Simulation summary

The (10-13) surface of BeZrB in P6_3/mmc was studied in DFT (r2SCAN), where its work function Φ equals 3.67 eV.
Within DFT (r2SCAN), the (112) surface of Mg7Tl5 in Cmmm is found to have a work function Φ of 3.78 eV.
Within DFT (r2SCAN), the (101) surface of V2Nb4Si5 in Ibam is found to have a work function Φ of 4.14 eV.
Within r2SCAN+rVV10, the (0001) surface of K2Si in R-3m is found to have a work function Φ of 2.02 eV.